crystal; symmetry; case; functional; remark; result
monoclinic La2Cu2Ga; No. 12; -; hybrid DFT (HSE06); -; DOS near EF (about ±0.4 eV) 0.687 states/eV per atom
Ti2FePt; P4/mmm; -; hybrid DFT (HSE06); -; DOS near EF (about ±0.4 eV) 0.542 states/eV per atom
monoclinic ZrTa5Mo6; No. 12; neutral zirconium antisite on the tantalum site (site 1 of 3), 24-atom supercell; DFT (PBEsol); doubtful: it relaxed to a cell whose proportions differ from the given one's by over 8%; DOS near EF (about ±0.4 eV) 0.958 states/eV per atom
tetragonal Ta9ZnPd26; No. 139; -; hybrid DFT (HSE06); -; DOS near EF (about ±0.4 eV) 0.278 states/eV per atom
trigonal La3Rh9P2; No. 164; arsenic substitutional on phosphorus, sublattice concentration 1/4; hybrid DFT (HSE06); -; DOS near EF (about ±0.4 eV) 0.509 states/eV per atom
monoclinic Ta3NbMoS10; No. 8; chlorine substitutional on sulfur (site 7 of 10), sublattice concentration 1/30; HSE06+D3(BJ); doubtful: the cell isn't fully relaxed; DOS near EF (about ±0.4 eV) 0.409 states/eV per atom
tetragonal AgSn2; No. 139; neutral tin antisite on the silver site, 27-atom supercell; hybrid DFT (HSE06); -; DOS near EF (about ±0.4 eV) 0.358 states/eV per atom
monoclinic Ag5BiTe6; No. 12; neutral bismuth antisite on the tellurium site (site 2 of 2), 36-atom supercell; r²SCAN+SOC; doubtful: the cells may differ in a second way, such as a distortion that only some of them made, so their differences needn't come from the stated change; DOS near EF (about ±0.4 eV) 0.467 states/eV per atom
WMn2Pt9; P4/mmm; -; DFT (r2SCAN); -; "DOS near EF (about ±0.4 eV) 0.650 states/eV per atom; spin polarization near the Fermi level 19.44 %; maximum spin magnetic moment on a single atom 4.166 μB"
tetragonal LaScZn2; No. 123; neutral oxygen in an interstitial position, 32-atom supercell; DFT (r2SCAN); -; DOS near EF (about ±0.4 eV) 0.801 states/eV per atom
trigonal Ca3Pd2Ga3Ge; No. 157; -; WC; -; DOS near EF (about ±0.4 eV) 0.402 states/eV per atom
orthorhombic indium monoantimonide; No. 63; gallium substitutional on indium (site 1 of 2), doped with 16.7% gallium; r²SCAN+D4+SOC; -; DOS near EF (about ±0.4 eV) 0.374 states/eV per atom
hexagonal Ta4AlC3; No. 194; titanium substitutional on tantalum (6-fold site), doped with 12.5% titanium; DFT (PBEsol); -; DOS near EF (about ±0.4 eV) 0.249 states/eV per atom
orthorhombic YAu3; No. 59; gallium substitutional on gold (site 1 of 2), sublattice concentration 1/24; DFT (r2SCAN); -; DOS near EF (about ±0.4 eV) 0.344 states/eV per atom
monoclinic Mo2Re2S5Te3; No. 6; neutral tellurium vacancy (site 3 of 3), 48-atom supercell; rVV10; -; DOS near EF (about ±0.4 eV) 0.441 states/eV per atom
hexagonal ScTiNi; No. 189; niobium substitutional on scandium, sublattice concentration 1/9; DFT (r2SCAN); -; DOS near EF (about ±0.4 eV) 0.813 states/eV per atom
tetragonal Pd2AuAl; No. 123; lithium substitutional on palladium, sublattice concentration 1/16; hybrid DFT (HSE06); -; DOS near EF (about ±0.4 eV) 0.261 states/eV per atom
La2InGe; Amm2; neutral In-on-La antisite (next to 3 Ge and 4 In), 28-atom cell; DFT (r2SCAN); -; DOS near EF (about ±0.4 eV) 0.732 states/eV per atom
trigonal RhNiP; No. 157; -; HISS; -; DOS near EF (about ±0.4 eV) 0.252 states/eV per atom
hexagonal zirconium monophosphide; No. 194; boron substitutional on phosphorus (site 1 of 2), sublattice concentration 1/16; WC; -; DOS near EF (about ±0.4 eV) 0.327 states/eV per atom
triclinic GeSi3C3Sn; No. 1; arsenic substitutional on carbon (site 6 of 6), sublattice concentration 1/12; hybrid DFT (HSE06); -; DOS near EF (about ±0.4 eV) 0.105 states/eV per atom
tetragonal CaRhAsF; No. 129; neutral arsenic vacancy, 32-atom supercell; SG4; -; DOS near EF (about ±0.4 eV) 0.320 states/eV per atom
orthorhombic Y3CuO(100) surface; No. 63; 5.3 Å thick film; DFT (r2SCAN); -; DOS near EF (about ±0.4 eV) 0.945 states/eV per atom
Nb3Ta2N5; Cm; -; DFT (PBEsol); -; DOS near EF (about ±0.4 eV) 0.135 states/eV per atom